Calculations on the etch step (*Si)2(*SiCl)SiCl + CF3(g) → (*Si)2SiCl(CF3) + *SiCl• (CF3• breaking the Si-Si dimer bond) on Si(100)-(2×1), with one Cl on each dimer atom (1.18 nm² cell) with r²SCAN+rVV10 yield a new Si-C bond length in the product of 1.98 Å.